rev-vdW-DF2 gives the band of the Si-O stretch of OH bonded to La and Si (one mode per cell) at the reacting site after the step La-O-H* + Hf(NMe2)4 → La-O-Hf(NMe2)3* + HNMe2 (earlier: LaCp3 binds at O-H and loses Cp as CpH, then H2O replaces the grafted group's Cp with OH, releasing CpH (twice)) on OH-terminated α-cristobalite SiO2(101) with 4.9 single Si-OH groups per nm² (1.6 nm² supercell) (remark: such values missed their lab check in r2SCAN+rVV10; other bonds also changed, which the equation doesn't show; the product may have lower forms) a harmonic frequency ω of 836 cm^-1. DFT-PBEsol gives Bi on Ge's site next to C on Ge's site in diamond-cubic Ge (space group Fd-3m) (at the measured lattice, charge 0, C3v symmetry, local vibrational mode: the highest of 2, 2-fold degenerate) (remark: the cell may be too small) a harmonic vibrational frequency (64-site supercell, single k-point) of 511 cm^-1. RPBE at r2SCAN's lattice gives the complex formed by an O atom occupying an As lattice site and a Mg atom occupying a Ga lattice site (O_As–Mg_Ga) in ZB GaAs (charge -2, Cs symmetry, local vibrational mode: the 3rd highest of 3) a harmonic vibrational frequency (64-site supercell, single k-point) of 307 cm^-1. r2SCAN+rVV10 gives the band of the O-H stretch of OH bonded to Hf and In (one mode per cell) at the reacting site after the step O-HfCl3* + H2O → O-HfCl2(OH)* + HCl (earlier: HfCl4 binds at O-H and loses Cl as HCl) on amorphous InGaZnO4 surface with 6.9 OH groups per nm² (1.2 nm² supercell) (remark: such values missed their lab check in r2SCAN+rVV10; one small patch, and a learned potential made the glass; other bonds also changed, which the equation doesn't show; the product may have lower forms) a harmonic frequency ω of 3759 cm^-1, an anharmonic wavenumber ν̃_anh (Morse approximation) of 3570 cm^-1 and a harmonic frequency of the deuterated isotopologue (D replacing H) of 2736 cm^-1. r2SCAN+rVV10 gives a loss peak (mostly the O-H stretch of hydrogen-bonded OH bonded to two Hf) in the infrared difference spectrum (after less before, reacting groups only, field normal to the surface, 20 cm-1 line width) of the step O-H* + SiCl4 → O-SiCl3* + HCl on hydroxylated m-HfO2(-111) with 2.3 terminal and 2.3 bridging OH groups per nm² (1.3 nm² supercell) (remark: such values missed their lab check in r2SCAN+rVV10; the product may have lower forms) a harmonic frequency ω of 3110 cm^-1. rev-vdW-DF2 gives the band of the rock of CH3 bonded to three Mo (the higher in wavenumber of 2 such; one mode per cell) at the reacting site before the step Me* + H* → CH4 (earlier: CH4 dissociates at a bond to H) on bare Mo(110) (1.1 nm² cell) (remark: such values missed their lab check in r2SCAN+rVV10) a harmonic frequency ω of 571 cm^-1. DFT-PBEsol gives the band of the symmetric Si-N stretch of NH bonded to two Si (mixed with the motion of the slab's own bonds; bend of SiH bonded to two Cl and N; one mode per cell) at the reacting site after the step N-H* + SiHCl3 → N-SiHCl2* + HCl on β-Si3N4(0001) with 6.0 NH2 and 6.0 NH per nm² (1.5 nm² cell) (remark: such values missed their lab check in r2SCAN+rVV10; the product may have lower forms; less sure, as it couples to atoms that were held) a harmonic frequency ω of 747 cm^-1. DFT-PBEsol predicts that the band of the Si-Si stretch of SiH bonded to two Cl and Si (mixed with the motion of the slab's own bonds; symmetric Si-Cl stretch of Cl bonded to Si; one mode per cell) at the reacting site after the step SiHCl3(g) → SiHCl2* + Cl* (at the two atoms of one dimer (bare Si and bare Si)) on otherwise Cl-covered Si(001)-2×1 (2.4 nm² cell) (remark: the product may have lower forms; less sure, as it couples to atoms that were held) has a harmonic frequency ω of 418 cm^-1.